DFT results

Within r²SCAN+rVV10, the reaction NH3(g) → NH2* + H* (dissociative adsorption) at the two atoms of one dimer (bare Si and bare Si) on otherwise chlorine-terminated Si(001)-2×1 surface (2.36 nm² surface cell) (remark: not checked against measurements) is found to have an E_ads before reaction (negative = bound) of -1.97 eV and a reaction energy ΔEr with respect to the isolated reactants of -2.65 eV.